DFT results

DFT (r2SCAN) predicts that the (100) surface of monoclinic Zn2AgPd8 (C2/m) (19.6 Å thin film) has a density of states within about 0.2 eV of the Fermi energy of 0.734 states/eV per atom.